DFT results

formula & symmetry & case & method & remark & hole mass by G0W0, in the lightest direction [mₑ] & hole mass by G0W0, in the heaviest direction [mₑ] & assured density-of-states mass of the holes by G0W0 [mₑ] & complexity factor of the holes by G0W0 & assured complexity factor of the holes by G0W0 \\
\hline
Ba$_2$Ho(BO$_3$)$_2$Cl & P2$_1$/m & start: r²SCAN, carriers: holes & G0W0@r2SCAN & without spin-orbit coupling & 1.86 & 15.23 & 3.12 & 1.1 & 1.1 \\